Computed values

With LDA, we obtain for a neutral Ni-site vacancy (V_Ni) (site 1 of 3) in PtNi5Al6 (Pmmm, No. 47) (supercell size: 24 atoms) a mean density of states in a window of roughly ±0.4 eV centred on EF of 0.409 states/eV per atom.
With HSE06, we obtain for SrPd2Sb (Pmmn, No. 59) a mean density of states in a window of roughly ±0.4 eV centred on EF of 0.329 states/eV per atom.